First-principles data

At the r2SCAN+rVV10 level, orthorhombic Mg₂CdZnS₄(010) in Pmn2₁ shows an IP of 6.72 eV.
At the DFT-r2SCAN level, ilmenite-type ZnMnO₃ shows a bulk modulus of 195 GPa.
According to DFT-r2SCAN, trigonal MnCoGa(101̄2) in P3̄m1 has a surface formation energy of 1.68 J m-2.
At the r2SCAN+rVV10 level, monoclinic SrP₂(211̄) in P2₁/c shows a surface formation energy of 0.79 J m-2.
According to DFT (LDA), hexagonal Nb₃Te₄ in P6₃/m has a crystallographic density D_x of 7.56 g/cm^3, a formation energy ΔE_cp relative to the most competing phases of -27 meV per atom and a density of states at the Fermi level of 0.52 per eV per atom.
According to DFT-r2SCAN, monoclinic Ho₂MgGeO₆ in P2₁/c has a shear modulus G of 103 GPa and a Young's modulus E of 260 GPa.
According to DFT-r2SCAN, Sc3Ga5O12 in Ia-3d has a calculated direct band gap of 4.23 eV and a calculated energy gap including spin-orbit interaction of 4.23 eV.
At the optB86b-vdW level, trigonal AlGeSe₃ in P3̄1m shows a net magnetic moment μ of 0.00 μB per atom.